DFT results

[DFT (r2SCAN)] Sc₂Pt₁₂Ge₇ (scandium platinum germanide) in P-6: mean atoms-in-molecules (AIM) basin volume for Sc = 11.4 Å3, mean atoms-in-molecules (AIM) basin volume for Pt = 19.4 Å3, mean atoms-in-molecules (AIM) basin volume for Ge = 12.6 Å3
[DFT (r2SCAN)] Ta2MoMn in Fm-3m: mean atoms-in-molecules (AIM) basin volume for Ta = 15.2 Å3, mean atoms-in-molecules (AIM) basin volume for Mo = 17.6 Å3, mean atoms-in-molecules (AIM) basin volume for Mn = 14.0 Å3
[r2SCAN+rVV10] C14H16CuN2O6 in P21/c: mean atoms-in-molecules (AIM) basin volume for N = 12.9 Å3, mean atoms-in-molecules (AIM) basin volume for H = 5.0 Å3, mean atoms-in-molecules (AIM) basin volume for Cu = 9.4 Å3, mean atoms-in-molecules (AIM) basin volume for C = 9.4 Å3, mean atoms-in-molecules (AIM) basin volume for O = 16.3 Å3
[DFT (r2SCAN)] Co₂Sn₅ intermetallic in C2/c: mean atoms-in-molecules (AIM) basin volume for Co = 14.9 Å3, mean atoms-in-molecules (AIM) basin volume for Sn = 22.0 Å3
[DFT (r2SCAN)] YSc2PtAu2In3 in Amm2: mean atoms-in-molecules (AIM) basin volume for Y = 15.3 Å3, mean atoms-in-molecules (AIM) basin volume for Sc = 12.1 Å3, mean atoms-in-molecules (AIM) basin volume for Pt = 25.3 Å3, mean atoms-in-molecules (AIM) basin volume for Au = 29.6 Å3, mean atoms-in-molecules (AIM) basin volume for In = 21.5 Å3
[r2SCAN+rVV10] C₈H₂₀Cl₄N₂Pb in P2₁/c: mean atoms-in-molecules (AIM) basin volume for N = 13.1 Å3, mean atoms-in-molecules (AIM) basin volume for H = 5.7 Å3, mean atoms-in-molecules (AIM) basin volume for Pb = 23.8 Å3, mean atoms-in-molecules (AIM) basin volume for C = 8.9 Å3, mean atoms-in-molecules (AIM) basin volume for Cl = 34.8 Å3
[DFT (r2SCAN)] Pd₇Ag₃ intermetallic in C2/m: mean atoms-in-molecules (AIM) basin volume for Pd = 15.8 Å3, mean atoms-in-molecules (AIM) basin volume for Ag = 15.0 Å3
[r2SCAN+rVV10] C6H8I4N4Pb in C2/c: mean atoms-in-molecules (AIM) basin volume for Pb = 26.9 Å3, mean atoms-in-molecules (AIM) basin volume for C = 9.9 Å3, mean atoms-in-molecules (AIM) basin volume for N = 14.4 Å3, mean atoms-in-molecules (AIM) basin volume for H = 4.3 Å3, mean atoms-in-molecules (AIM) basin volume for I = 52.5 Å3
[r2SCAN+rVV10] Ba₂PaAs₃ (barium protactinium arsenide) in C2/m: mean atoms-in-molecules (AIM) basin volume for Ba = 28.6 Å3, mean atoms-in-molecules (AIM) basin volume for Pa = 22.4 Å3, mean atoms-in-molecules (AIM) basin volume for As = 36.9 Å3
[r2SCAN+rVV10] La₇PS₅ in Cmcm: mean atoms-in-molecules (AIM) basin volume for La = 24.3 Å3, mean atoms-in-molecules (AIM) basin volume for P = 31.8 Å3, mean atoms-in-molecules (AIM) basin volume for S = 27.6 Å3
[DFT (r2SCAN)] ordered CaIn₀.₅Ga₀.₅ in P4/mmm: mean atoms-in-molecules (AIM) basin volume for Ca = 15.2 Å3, mean atoms-in-molecules (AIM) basin volume for In = 39.5 Å3, mean atoms-in-molecules (AIM) basin volume for Ga = 35.0 Å3
[r2SCAN+U] Sr₃Co₂O₆ (strontium cobalt oxide) in C2/c: mean atoms-in-molecules (AIM) basin volume for Sr = 15.5 Å3, mean atoms-in-molecules (AIM) basin volume for Co = 8.2 Å3, mean atoms-in-molecules (AIM) basin volume for O = 12.7 Å3
[DFT (r2SCAN)] Nb4FeSi in P4/mcc: mean atoms-in-molecules (AIM) basin volume for Nb = 16.3 Å3, mean atoms-in-molecules (AIM) basin volume for Fe = 14.8 Å3, mean atoms-in-molecules (AIM) basin volume for Si = 16.9 Å3
[DFT (r2SCAN)] MnCoGe in P3m1: mean atoms-in-molecules (AIM) basin volume for Mn = 10.9 Å3, mean atoms-in-molecules (AIM) basin volume for Co = 12.5 Å3, mean atoms-in-molecules (AIM) basin volume for Ge = 15.1 Å3
[DFT (r2SCAN)] Sc₈GaAl₂ intermetallic in Immm: mean atoms-in-molecules (AIM) basin volume for Sc = 16.0 Å3, mean atoms-in-molecules (AIM) basin volume for Ga = 36.5 Å3, mean atoms-in-molecules (AIM) basin volume for Al = 38.2 Å3
[r2SCAN+U] Ca2NiPoO6 in P21/c: mean atoms-in-molecules (AIM) basin volume for Ca = 11.5 Å3, mean atoms-in-molecules (AIM) basin volume for Ni = 8.8 Å3, mean atoms-in-molecules (AIM) basin volume for Po = 11.6 Å3, mean atoms-in-molecules (AIM) basin volume for O = 13.3 Å3
[r2SCAN+rVV10] Sr₂MgPd₄Bi₃ intermetallic in P-4m2: mean atoms-in-molecules (AIM) basin volume for Sr = 20.3 Å3, mean atoms-in-molecules (AIM) basin volume for Mg = 7.9 Å3, mean atoms-in-molecules (AIM) basin volume for Pd = 26.3 Å3, mean atoms-in-molecules (AIM) basin volume for Bi = 29.2 Å3
[DFT (r2SCAN)] Sc₅TiPd₆ intermetallic in Immm: mean atoms-in-molecules (AIM) basin volume for Sc = 10.9 Å3, mean atoms-in-molecules (AIM) basin volume for Ti = 10.5 Å3, mean atoms-in-molecules (AIM) basin volume for Pd = 24.3 Å3
[DFT (r2SCAN)] AgBi₃O₂(PO₄)₂ in P1: mean atoms-in-molecules (AIM) basin volume for Ag = 19.6 Å3, mean atoms-in-molecules (AIM) basin volume for Bi = 18.1 Å3, mean atoms-in-molecules (AIM) basin volume for P = 2.8 Å3, mean atoms-in-molecules (AIM) basin volume for O = 14.6 Å3
[DFT (r2SCAN)] CaPd₅In₂ intermetallic in Immm: mean atoms-in-molecules (AIM) basin volume for Ca = 12.6 Å3, mean atoms-in-molecules (AIM) basin volume for Pd = 20.3 Å3, mean atoms-in-molecules (AIM) basin volume for In = 18.9 Å3
[DFT (r2SCAN)] Ti₃Pt₂Ga₄ intermetallic in C2/m: mean atoms-in-molecules (AIM) basin volume for Ti = 11.0 Å3, mean atoms-in-molecules (AIM) basin volume for Pt = 22.8 Å3, mean atoms-in-molecules (AIM) basin volume for Ga = 15.4 Å3
[DFT (r2SCAN)] Zn₃NF₃ in Pm-3m: mean atoms-in-molecules (AIM) basin volume for Zn = 8.9 Å3, mean atoms-in-molecules (AIM) basin volume for N = 12.7 Å3, mean atoms-in-molecules (AIM) basin volume for F = 12.3 Å3
[DFT (r2SCAN)] YMoN3 in Ama2: mean atoms-in-molecules (AIM) basin volume for Y = 13.6 Å3, mean atoms-in-molecules (AIM) basin volume for Mo = 10.8 Å3, mean atoms-in-molecules (AIM) basin volume for N = 16.2 Å3
[r2SCAN+rVV10] Fr₆I₅Cl in C2/m: mean atoms-in-molecules (AIM) basin volume for Fr = 47.4 Å3, mean atoms-in-molecules (AIM) basin volume for I = 63.3 Å3, mean atoms-in-molecules (AIM) basin volume for Cl = 42.4 Å3
[DFT (r2SCAN)] SrCaPt₂Ga₂ intermetallic in P-3m1: mean atoms-in-molecules (AIM) basin volume for Sr = 19.3 Å3, mean atoms-in-molecules (AIM) basin volume for Ca = 13.2 Å3, mean atoms-in-molecules (AIM) basin volume for Pt = 31.7 Å3, mean atoms-in-molecules (AIM) basin volume for Ga = 19.4 Å3
[DFT (r2SCAN)] Cs₂KRhF₆ (cesium potassium rhodium fluoride) in Fm-3m: mean atoms-in-molecules (AIM) basin volume for Cs = 33.7 Å3, mean atoms-in-molecules (AIM) basin volume for K = 17.6 Å3, mean atoms-in-molecules (AIM) basin volume for Rh = 11.7 Å3, mean atoms-in-molecules (AIM) basin volume for F = 14.9 Å3
[DFT (r2SCAN)] Ba₄Sb₆O₁₉ in I23: mean atoms-in-molecules (AIM) basin volume for Ba = 24.6 Å3, mean atoms-in-molecules (AIM) basin volume for Sb = 8.9 Å3, mean atoms-in-molecules (AIM) basin volume for O = 14.7 Å3
[r2SCAN+rVV10] BaSr₂AlO (barium strontium aluminum oxide) in P4/mmm: mean atoms-in-molecules (AIM) basin volume for Ba = 29.4 Å3, mean atoms-in-molecules (AIM) basin volume for Sr = 21.9 Å3, mean atoms-in-molecules (AIM) basin volume for Al = 54.8 Å3, mean atoms-in-molecules (AIM) basin volume for O = 16.8 Å3
[DFT (r2SCAN)] SrNiRhAs2 in I-4m2: mean atoms-in-molecules (AIM) basin volume for Sr = 18.9 Å3, mean atoms-in-molecules (AIM) basin volume for Ni = 13.6 Å3, mean atoms-in-molecules (AIM) basin volume for Rh = 18.9 Å3, mean atoms-in-molecules (AIM) basin volume for As = 22.7 Å3
[DFT (r2SCAN)] Mg₂CuSi (magnesium copper silicide) in Amm2: mean atoms-in-molecules (AIM) basin volume for Mg = 6.5 Å3, mean atoms-in-molecules (AIM) basin volume for Cu = 25.4 Å3, mean atoms-in-molecules (AIM) basin volume for Si = 28.9 Å3
[r2SCAN+rVV10] GaS (gallium sulfide) in R3m: mean atoms-in-molecules (AIM) basin volume for Ga = 15.5 Å3, mean atoms-in-molecules (AIM) basin volume for S = 27.5 Å3
[DFT (r2SCAN)] Cu₁₄AuGe (copper gold germanide) in Amm2: mean atoms-in-molecules (AIM) basin volume for Cu = 11.6 Å3, mean atoms-in-molecules (AIM) basin volume for Au = 17.4 Å3, mean atoms-in-molecules (AIM) basin volume for Ge = 14.0 Å3